First-principles data

crystal  symmetry  case  functional  remark  result
Y$_3$GeTe$_2$  P$\bar{3}$m1  -  SCAN+rVV10  doubtful: it includes the strain energy of another functional's geometry  formation enthalpy -1.42 eV/atom
LaSe2  C2/m  S substituting for Se (next to 4 La and 1 Se), 1 in 16  r²SCAN  -  a 8.358 Å; b 5.374 Å; lattice parameter c 7.997 Å; average distance from the dopant site to its 5 nearest neighbors 3.001 Å; volume change per atom -0.802 %